Calculated properties

When tetragonal Na2BiF6 (#136) is calculated with hybrid DFT (HSE06), the calculated VBM–CBM gap is 1.44 eV.
When rhombohedral Ba2MgPd (#160) is calculated with r2SCAN+rVV10, the DOS at the Fermi level is 0.46 per eV per atom.
When tetragonal Ta8Mn (#139) is calculated with DFT (r2SCAN), the θCW is 585 K.
We ran DFT (r2SCAN) on CaNiPtSi2 (I-4m2) and found that its Pt-site Vzz is -3.78 ×10²¹ V/m², its platinum electric field gradient (EFG) asymmetry parameter is 0.00 and its silicon electric field gradient (EFG) asymmetry parameter is 0.47.
We ran r2SCAN with spin–orbit coupling on tetragonal Rb3Mn2I2Br5 (#139) and found that its manganese orbital moment m_orb for S ∥ c is 0.012 Bohr magnetons, its iodine orbital moment m_orb for S ∥ c is 0.002 Bohr magnetons, its orbital magnetic moment of manganese with spins along [1 −1 0] is 0.018 Bohr magnetons and its orbital magnetic moment of iodine with spins along [1 −1 0] is 0.002 Bohr magnetons.
We ran r2SCAN with spin–orbit coupling on HgCd3S4 (Pmn21) and found that its intrinsic σ/τ at 600 K is 6.1e-05 ×10¹⁸ per Ω m s.
When Y2FeCuC (P4/mmm) is calculated with r2SCAN with spin–orbit coupling, the iron orbital moment m_orb for S ∥ c is 0.055 Bohr magnetons and the orbital moment μL of Fe for spins parallel to the a axis is 0.028 Bohr magnetons.
We ran r2SCAN with spin–orbit coupling on InVF6 (P-31c) and found that its magnetocrystalline anisotropy K is -0.22 MJ/m³ and its magneto-crystalline anisotropy energy E_MCA is -0.14 meV per magnetic atom.
We ran r2SCAN with spin–orbit coupling on tetragonal CoNiPd2 (#123) and found that its palladium orbital moment m_orb for S ∥ c is 0.040 Bohr magnetons and its orbital moment μL of Pd for spins parallel to the a axis is 0.032 Bohr magnetons.
When Mg on Na's site in NaCuZrS3 (Cmcm) (in the growth that favours it most) is calculated with r2SCAN with HSE06 band edges (remark: further charges may be stable), the formation energy with the Fermi level at midgap is 0.70 eV.
We ran r2SCAN+rVV10 with HSE06 band edges on the TiO2 (101) [P42/mnm]/tetragonal La2Pd2O5 (110) heterojunction and found that its valence band offset (TiO2 relative to La2Pd2O5) is -0.94 eV and its conduction band offset (TiO2 relative to La2Pd2O5) is -0.42 eV.
When monoclinic La2RuSi2 (#12) is calculated with DFT (r2SCAN), the Ru-site Vzz is -3.22 ×10²¹ V/m², the ruthenium electric field gradient (EFG) asymmetry parameter is 0.48, the Ru NQCC (absolute value) is 35.8 MHz and the highest-frequency Ru NQR line is 10.3 MHz.
We ran r2SCAN with HSE06 band edges on the Ba self-interstitial in benitoite-type BaSi4O9 (in the growth regime where the defect forms most readily) (remark: further charges may be stable) and found that its formation energy with the Fermi level at midgap is 1.38 eV.
We ran HSE06 with a spin-orbit shift on BiTeI on BiTeCl and found that its calculated bandgap of BiTeCl is 1.337 eV and its calculated bandgap of BiTeI is 0.974 eV.
When tetragonal Pt2AuGa2 (#127) is calculated with DFT (r2SCAN), the Pt-site Vzz is -8.76 ×10²¹ V/m², the platinum electric field gradient (EFG) asymmetry parameter is 0.26, the Au-site Vzz is 8.98 ×10²¹ V/m², the gold electric field gradient (EFG) asymmetry parameter is 0.00, the Au NQCC (absolute value) is 119 MHz and the highest-frequency Au NQR line is 59.4 MHz.
We ran r2SCAN+rVV10 with HSE06 band edges on the monoclinic Bi2O3 (10-1)/tetragonal Ga2AsP (001) [zincblende (100)] heterojunction and found that its conduction band offset (Bi2O3 relative to Ga2AsP) is -0.51 eV.
We ran DFT (r2SCAN) on orthorhombic IrAsSe (#29) and found that its Ir-site Vzz is -6.01 ×10²¹ V/m², its iridium electric field gradient (EFG) asymmetry parameter is 0.22, its Ir NQCC (absolute value) is 119 MHz and its highest-frequency Ir NQR line is 59.8 MHz.
We ran DFT (r2SCAN) on hexagonal Sc3Ir3Ge2B (#189) and found that its B-site Vzz is -0.17 ×10²¹ V/m², its B NQCC (absolute value) is 0.164 MHz and its highest-frequency B NQR line is 0.082 MHz.
When LiMn(CO3)2 (P-1) (at 300 K) is calculated with r2SCAN+U, the Cv-weighted anharmonic phonon linewidth as % of frequency is 3.2.
We ran DFT (r2SCAN) on tetragonal CoIrGaAl (#99) and found that its Ir-site Vzz is -2.44 ×10²¹ V/m² and its iridium electric field gradient (EFG) asymmetry parameter is 0.00.
When Sr2MnSnO6 (Fm-3m) is calculated with r2SCAN with spin–orbit coupling, the manganese orbital moment m_orb for S ∥ c is -0.019 Bohr magnetons and the orbital moment μL of Mn for spins parallel to the a axis is -0.018 Bohr magnetons.
We ran r2SCAN with HSE06 band edges on a U vacancy in tetragonal Li4UO5 (#87) and found that its no. of unpaired electrons for defect charge +2 is 4.
We ran r2SCAN with spin–orbit coupling on monoclinic AuRuF6 (#12) and found that its magnetocrystalline anisotropy K is 0.22 MJ/m³ and its magneto-crystalline anisotropy energy E_MCA is 0.15 meV per magnetic atom.
We ran r2SCAN+rVV10 on Sr6Bi2P (P21/c) and found that its first-neighbor distance r(Sr–P) is 2.93 Å and its first-neighbor distance r(Sr–Bi) is 3.37 Å.
When a substitutional N impurity at the S site in tetragonal AgCu2AsS4 (#121) is calculated with DD-RSH-CAM, the (0/−) defect level above the top of the valence band is 0.68 eV and the (0/−) defect level below the bottom of the conduction band is 0.81 eV.
We ran DFT (r2SCAN) on CoZn2Al6 (P-62m) and found that its universal anisotropy index A^U is 0.67.
When rhombohedral Cr2CAs (#166) is calculated with DFT (r2SCAN), the θCW is 539 K.
When hexagonal Rb6ReP4 (#186) is calculated with r2SCAN+rVV10, the magnetic moment is 0.00 μ_B/atom.
We ran DFT (r2SCAN) on tetragonal HfAgAu (#107) and found that its Au-site Vzz is -6.12 ×10²¹ V/m², its gold electric field gradient (EFG) asymmetry parameter is 0.00, its Au NQCC (absolute value) is 81.0 MHz and its highest-frequency Au NQR line is 40.5 MHz.
When trigonal CaPuIrO6 (#163) is calculated with r2SCAN shifted to the HSE06 gap, the refractive index n (λ = 589 nm) is 0.75.
When tetragonal Ba7AuBi2O2 (#139) is calculated with r2SCAN+rVV10, the Au-site Vzz is 2.31 ×10²¹ V/m², the gold electric field gradient (EFG) asymmetry parameter is 0.59, the Au NQCC (absolute value) is 30.6 MHz and the highest-frequency Au NQR line is 16.2 MHz.
We ran HSE06 with a spin-orbit shift on monolayer Bi2Te2Se stacked on monolayer GaS and found that its calculated bandgap of GaS is 3.297 eV and its calculated bandgap of Bi2Te2Se is 0.506 eV.